Simulation summary

Calculations on SiH(NMe2)3 adsorbed on bare NiSi(010), in the setting Pnma, whose b is the shortest axis (not dissociated, surface concentration 0.89E14 cm-2) with rev-vdW-DF2 (remark: may include a relaxation of the slab itself; the thin slab distorts; the surface is metastable, as it has a lower form; at best metastable, as a reacted form is lower in r2SCAN+rVV10) yield a closest bonding distance of adsorbate Si to surface Ni of 2.31 Å.